Computed values

chlorine at the coincidence-lattice interface of copper (111) with the nitrogen-terminated (111) face of TiN, most stable site, one solute atom per 0.66 nm², matched at 4:3 surface cells, rotated by 30°, TiN strained by -2.4% and -2.4% by r2SCAN (remark: an idealized interface, with no sites tried inside the TiN) → distance between the chlorine solute and its closest copper neighbor 2.28 Å, distance between the chlorine solute and its closest nitrogen neighbor 2.71 Å, Bader charge of the Cl solute -0.58 e, V_Voronoi of the Cl solute 12.1 Å³
grain-boundary Cl in fcc Cu (Σ9 asymmetric tilt, planes (111)/(1̄1̄5), axis [11̄0]), most stable site, one solute atom per 1.00 nm² by r2SCAN → distance between the chlorine solute and its closest copper neighbor 2.43 Å, Bader charge of the Cl solute -0.63 e, V_Voronoi of the Cl solute 13.9 Å³
Cl at the coincidence interface of Cu(111) with Ta-terminated WC-type TaN(0001), most stable site, one solute atom per 0.66 nm², matched at 4:3 surface cells, rotated by 30°, TaN strained by -0.6% and -0.6% by r2SCAN (remark: an idealized interface, with no sites tried inside the TaN) → distance between the chlorine solute and its closest copper neighbor 2.23 Å, distance between the chlorine solute and its closest tantalum neighbor 2.34 Å, Bader charge of the Cl solute -0.79 e, V_Voronoi of the Cl solute 14.0 Å³